C2H4 on fluorinated bixbyite Y2O3(111) (3.1 bridging F/nm²) (coverage 0.52 per nm², intact) was studied in ωB97M-V//r2SCAN+rVV10 (remark: not checked against measurements), where its adsorption energy (negative if bound) equals -0.58 eV.
The reaction O-H* + O-Ni(iPr-amd)* → (O)2Ni* + HiPr-amd (later ligand exchange; following O-H* + Ni(iPr-amd)2 → O-Ni(iPr-amd)* + HiPr-amd; the grafted Ni is bonded to one O of the surface; iPr-amd = N,N'-diisopropylacetamidinato) on OH-covered a-SiO2 with 4.1 OH nm⁻² (1.45 nm² cell) was studied in ωB97M-V//r2SCAN+rVV10 (remark: not checked against measurements; may be largely strain; one patch of a glass that a learned potential made), where its reaction energy (to the separated products) equals 2.13 eV, its reaction energy (to the adsorbed products, before desorption) equals -0.53 eV and its desorption energy of the gaseous product equals 2.67 eV.
Within HSE06 on r2SCAN geometries, an O atom (bonded to 1 In, 2 Ga and 1 Zn; 2.90 Å from the defect) at interstitial H (charge -1; as H on metal; nearest metals In at 1.8 Å, In at 2.1 Å, Ga at 2.7 Å, Ga at 2.8 Å and In at 3.2 Å) in amorphous In-Ga-Zn-O (In:Ga:Zn = 2:3:1) (remark: such values missed their lab check; a learned potential made the glass; the structure isn't a minimum in HSE06; usually not the lowest form at this charge; includes a lasting rearrangement of the glass; the sign means little, as η is near 1) is found to have a quadrupole coupling C_Q of ¹⁷O of -2.69 MHz.
the bond-breaking step CH3CH2I* → CH3CHI* + H* on iodine-precovered molybdenum (110), 5.3 I nm⁻² (1.12 nm² cell) was studied in harmonic transition-state theory on RPBE//rev-vdW-DF2 (remark: the layer rearranges into a higher form than its reference, and a lower one may exist; the barrier may be too high, as the path starts above the reactants' lowest state), where its log10 of the backward rate constant in s⁻¹ (300 °C, per site at unit coverages) equals 7.4.
Within TASK on r2SCAN+rVV10 geometries, a shorted capacitor of polar (Pca21) Hf0.5Zr0.5O2 (001) on Ti-ended TiN(111) and under Au(111) (8 cation planes thick, ordered alloy, rock-salt TiN and fcc Au strained to fit the film, abrupt single-domain model, polarization counted from cubic fluorite) (remark: not checked against measurements; an electrode reconstructed; such voltages were far off in lab checks, mostly with the wrong sign) is found to have a built-in voltage (top electron barrier minus bottom, at zero displacement field) of 2.21 V.
zinc interstitial in amorphous La2Si2O7 (charge +2, Fermi level at mid-gap, mean over cells' lowest sites) was studied in HSE06 on r2SCAN geometries (remark: not checked against measurements; a learned potential made the glass), where its solution energy (against a free Zn atom) equals -1.95 eV.
Sn-substituted GaSb (F-43m, Ga-site dopant fraction 6.25%, dopant concentration 1.1×10²¹ cm⁻³) (periodic array of neutral dopants, at the undoped r2SCAN+rVV10 lattice, no spin-orbit coupling) was studied in HSE06 on r2SCAN geometries (remark: this method missed its lab check), where its theoretical change in the band gap on doping (between the host-like band edges) equals -0.048 eV.
titanium interstitial in amorphous HfO2 (charge +1, Fermi level at mid-gap, mean over cells' lowest sites) was studied in HSE06 on r2SCAN geometries (remark: not checked against measurements; a learned potential made the glass; an electronic state is unsure; the glass settled further in some cells; charge or spin leaves the guest in some cells; this method may prefer other sites), where its solution energy (against a free Ti atom) equals -5.30 eV.
a missing oxygen atom near the interface of o-HfO2(100) on a-SiO2 (1.8 Å into the orthorhombic HfO2 from interface 2, at a site bonded to 3 Hf) was studied in r²SCAN (remark: one site in one model; not converged with the cell's size; the same calculation in HSE06 missed its lab check), where its transition level above valence band of orthorhombic HfO2 (+2/+1) equals 3.16 eV, its transition level above valence band of orthorhombic HfO2 (+1/0) equals 3.29 eV and its transition level above valence band of orthorhombic HfO2 (0/-2) equals 4.26 eV.
the transition state for the gas-phase ligand-exchange reaction InCl3 + BBr3 → InBrCl2 + BBr2Cl (singlet path, step 1 of 2) was studied in ωB97X-D3(BJ), where its magnitude of the imaginary frequency equals 156 cm-1 and its total Hirshfeld charge on the first reactant's atoms equals -0.12 e.
Within r2SCAN+rVV10, the reaction N-H* + AlHMe2 → N-AlMe2* + H2 (first ligand exchange) on β-Si3N4(0001) slab with 6.0 NH2 and 6.0 NH surface sites per nm² (1.50 nm² cell) (remark: charges from the smooth valence density) is found to have a Bader charge of the reacting Al atom at the transition state of 2.31 e.
Within RPBE//r2SCAN+rVV10, the reaction SiH2Cl2(g) → SiHCl2* + H* (dissociative adsorption) at two top atoms that face each other across a trough (bare Si and bare Si) on H-covered Si(110) surface, apart from the reacting sites (1.25 nm² cell) (remark: not checked against measurements) is found to have an adsorption energy before reaction (negative if bound) of 0.22 eV and a reaction energy (from the separated reactants to the product) of -1.66 eV.